DFT results

| crystal | symmetry | case | method | remark | result |
|---|---|---|---|---|---|
| Zr5TaGe4 | P4/m, no. 83 | +2% biaxial strain in the (001) plane | GAM | - | energy relative to the unstrained structure 10.94 meV per atom; mean biaxial stress (tension positive) 4.629 GPa |
| Nb2Se3 | P21/m, no. 11 | +3.6% biaxial strain in the (100) plane | MACE-MPA-0 (machine-learned potential) | - | energy relative to the unstrained structure 20.81 meV per atom; mean biaxial stress (tension positive) 4.219 GPa |
| Hf2TaS5Te | P3m1, no. 156 | +1.6% biaxial strain in the (0001) plane, other dimensions held | rVV10 | doubtful | energy relative to the unstrained structure 5.727 meV per atom |
| Nb5Mn4Ru | P4/mmm, no. 123 | +3% biaxial strain in the (001) plane, other dimensions held | r2SCAN | doubtful | energy relative to the unstrained structure 43.00 meV per atom |
| Ag3Zn6Ga2BO12 | I222, no. 23 | +1.5% biaxial strain in the (010) plane | CHGNet 0.3.0 (machine-learned potential) | - | energy relative to the unstrained structure 1.576 meV per atom; mean biaxial stress (tension positive) 1.387 GPa |
| KMnVF6 | P312, no. 149 | -2% biaxial strain in the (0001) plane | CHGNet 0.3.0 (machine-learned potential) | - | energy relative to the unstrained structure 2.110 meV per atom; mean biaxial stress (tension positive) -0.979 GPa |
| Nb2MoO8 | Cmm2, no. 35 | +2% biaxial strain in the (001) plane | PET-OMAD-S (machine-learned potential) | - | energy relative to the unstrained structure 14.59 meV per atom; mean biaxial stress (tension positive) 8.315 GPa |
| cubic perovskite barium metatitanate | - | +1.5% shear strain between [001] and [110] | r2SCAN | - | energy relative to the unstrained structure 1.206 meV per atom; shearing stress (τ) 1.987 GPa |
| YTaO4 | Cmc21 | +3% uniaxial strain along [001] | r2SCAN | - | energy relative to the unstrained structure 7.304 meV per atom; uniaxial stress (tension positive) 6.028 GPa |
| Rb2Al2BiAsH2 | Pm, no. 6 | -2.4% uniaxial strain along [010] | PET-MAD-S 1.6+D3(BJ) (machine-learned potential) | - | energy relative to the unstrained structure 2.767 meV per atom; uniaxial stress (tension positive) -1.438 GPa |
| ordered Si0.2Ge0.8 | R-3m, no. 166 | +2% biaxial strain in the (11-20) plane | PBEsol | - | energy relative to the unstrained structure 8.575 meV per atom; mean biaxial stress (tension positive) 3.074 GPa |
| pyrite-type PbO2 | Pa-3 | +2% uniaxial strain along [111] | r2SCAN | - | energy relative to the unstrained structure 2.858 meV per atom; uniaxial stress (tension positive) 3.764 GPa |
| Ta4VPd | Amm2, no. 38 | +3% uniaxial strain along [100], other dimensions held | r2SCAN | doubtful | energy relative to the unstrained structure 12.57 meV per atom |
| BaCaN4 | C2 | +1.5% shear strain between [001] and [010] | PET-MAD-S 1.6 (machine-learned potential) | - | energy relative to the unstrained structure 0.422 meV per atom; shearing stress (τ) 0.526 GPa |
| LiSr2AuO4 | P4/mmm, no. 123 | -1% biaxial strain in the (001) plane | SevenNet-0 (machine-learned potential) | - | energy relative to the unstrained structure 2.332 meV per atom; mean biaxial stress (tension positive) -2.625 GPa |
| C18H12Br4 | P-1, no. 2 | +1.2% biaxial strain in the (001) plane | PET-OMAD-S+D3(BJ) (machine-learned potential) | - | energy relative to the unstrained structure 0.217 meV per atom; mean biaxial stress (tension positive) 0.239 GPa |
| chalcopyrite copper aluminium ditelluride | - | +1.6% uniaxial strain along [100] | PET-OMat-S (machine-learned potential) | - | energy relative to the unstrained structure 0.822 meV per atom; uniaxial stress (tension positive) 0.606 GPa |
| tetragonal strontium hafnium oxide | - | +0.75% uniaxial strain along [110] | PBEsol | - | energy relative to the unstrained structure 0.577 meV per atom; uniaxial stress (tension positive) 2.042 GPa |
| Cd2InVAs4 | I-4, no. 82 | +1.5% biaxial strain in the (001) plane | HSE06 | - | energy relative to the unstrained structure 2.280 meV per atom; mean biaxial stress (tension positive) 0.924 GPa |
| fcc argon | Fm-3m, no. 225 | +1.6% biaxial strain in the (111) plane, other dimensions held | PET-OMat-S+D3(BJ) (machine-learned potential) | - | energy relative to the unstrained structure 0.400 meV per atom; mean biaxial stress (tension positive) 0.105 GPa |
| CuAuSn | I4/mmm | +2.4% uniaxial strain along [100] | SevenNet-l3i5 (machine-learned potential) | - | energy relative to the unstrained structure 1.910 meV per atom; uniaxial stress (tension positive) 1.371 GPa |
| Ru2BiO6 | P-31m, no. 162 | +3% biaxial strain in the (0001) plane, other dimensions held | PBEsol | - | energy relative to the unstrained structure 24.96 meV per atom; mean biaxial stress (tension positive) 10.66 GPa |
| Cd3Zn3Se5Te | P3m1, no. 156 | -0.8% biaxial strain in the (0001) plane | Stillinger-Weber (force field) | - | energy relative to the unstrained structure 1.394 meV per atom; mean biaxial stress (tension positive) -1.075 GPa |
| TlInCl6 | C2, no. 5 | -2.4% biaxial strain in the (001) plane | PET-OMat-S+D3(BJ) (machine-learned potential) | - | energy relative to the unstrained structure 5.103 meV per atom; mean biaxial stress (tension positive) -1.269 GPa |
| beta-tungsten oxide (W10O29) | - | +1.2% shear strain between [001] and [010] | PET-OMat-S (machine-learned potential) | - | energy relative to the unstrained structure 0.430 meV per atom; shearing stress (τ) 0.778 GPa |
| C2Cl4N3P | Cmcm, no. 63 | -0.75% biaxial strain in the (010) plane | r2SCAN+D4 | - | energy relative to the unstrained structure 0.133 meV per atom; mean biaxial stress (tension positive) -0.168 GPa |
| SrBi2O4 | C2/m, no. 12 | -3% biaxial strain in the (100) plane | rev-vdW-DF2 | - | energy relative to the unstrained structure 8.623 meV per atom; mean biaxial stress (tension positive) -2.294 GPa |
| Mg2Mo4NiRh5 | I4/mmm, no. 139 | +2% biaxial strain in the (001) plane, other dimensions held | PBEsol | doubtful | energy relative to the unstrained structure 16.27 meV per atom |
| Cu3TaS3Te | R3m | +2% uniaxial strain along [1-100], other dimensions held | MACE-MPA-0 (machine-learned potential) | - | energy relative to the unstrained structure 1.707 meV per atom; uniaxial stress (tension positive) 1.182 GPa |
| Ba2In2O5 | Ima2 | +1% uniaxial strain along [010] | PBEsol | - | energy relative to the unstrained structure 0.442 meV per atom; uniaxial stress (tension positive) 0.936 GPa |
| TiNiZn5 | P4/mmm, no. 123 | +2.4% biaxial strain in the (001) plane | SevenNet-l3i5 (machine-learned potential) | - | energy relative to the unstrained structure 3.211 meV per atom; mean biaxial stress (tension positive) 1.376 GPa |
| Ba2Cu4Sn3Bi | P-4m2, no. 115 | +1% biaxial strain in the (100) plane | HSE06 | - | energy relative to the unstrained structure 1.484 meV per atom; mean biaxial stress (tension positive) 0.946 GPa |